First-principles data

r2SCAN+rVV10 run on C2Cu4MnS2 (P-1, no. 2) finished: largest atomic moment = 4.14 μB, magnetisation = 0.00 T, size of the spin polarisation at Fermi level = 0.00 %, lead of parallel spins over the best other order = -111 meV per magnetic atom
r2SCAN+U+rVV10 run on Mo2NiO7 (P-1, no. 2) finished: largest atomic moment = 1.67 μB, magnetisation = 0.00 T, lead of parallel spins over the best other order = -3 meV per magnetic atom